Computed values

BaBeSiO4 in Cm | r2SCAN | enthalpy of formation -3.2 eV/atom
ordered CaHf0.5Zr0.5SbP in P2/m, no. 10 | r2SCAN | enthalpy of formation -1.1 eV/atom
InGa3P2As2 in Amm2 | SevenNet-0 (machine-learned potential) | enthalpy of formation -0.3 eV/atom
Ag1 Ir1 La2 in P2_1/m, no. 11 | r2SCAN+rVV10 (remark: doubtful: it includes the strain energy of another functional's geometry) | enthalpy of formation -0.6 eV/atom
Y3B2 in R-3m | r2SCAN+D3(BJ) | enthalpy of formation 0.1 eV/atom
Al4 Cu1 Ga1 O8 in R3m, no. 160 | SevenNet-0 (machine-learned potential) | enthalpy of formation -2.5 eV/atom
Br1 Hg1 Li1 S1 in P3m1, no. 156 | PBEsol | enthalpy of formation -0.9 eV/atom
H6 K1 Na1 Rb1 Rh1 in P3m1, no. 156 | BLYP | enthalpy of formation -0.4 eV/atom
Au5 Ca1 in P6/mmm, no. 191 | PBEsol | enthalpy of formation -0.4 eV/atom
ordered Be2Si0.5Ge0.5 in R-3m, no. 166 | PET-OMAD-S (machine-learned potential) | enthalpy of formation 0.2 eV/atom
Ga1 Mo1 O3 in P2_1/m, no. 11 | rVV10 (remark: not the ground state; doubtful: it includes the strain energy of another functional's geometry) | enthalpy of formation -1.6 eV/atom
ordered Ba0.5Sr0.5Rh2GeAs in Amm2, no. 38 | PET-OMAD-S (machine-learned potential) | enthalpy of formation -0.8 eV/atom